[mBEEF] (100) AlGaAs2 surface (Imm2), 9.3 Å thick: ionization energy = 5.04 eV